Calculated properties

HSE03 predicts that monoclinic CoPb₂ (C2/m) (remark: doubtful: it relaxed to a cell whose proportions differ from the given one's by over 8%) has a density of states within about 0.2 eV of the Fermi level of 0.403 states/eV per atom, a spin polarisation near the Fermi level of -6.53 % and a largest spin moment on one atom of 2.018 μB. HSE06 predicts that hexagonal RhPdAs (P6̄2m) (+2% uniaxial strain along [0001]) has a density of states within about 0.2 eV of the Fermi level of 0.174 states/eV per atom. PBEsol gives trigonal CoNiCuAl₂ (P3m1) (at 9 GPa) a density of states within about 0.2 eV of the Fermi level of 0.540 states/eV per atom. SCAN predicts that trigonal NbMoN₂ (P3̄m1) has a density of states within about 0.2 eV of the Fermi level of 0.399 states/eV per atom and a mean Fermi velocity of 6.057 10⁵ m/s.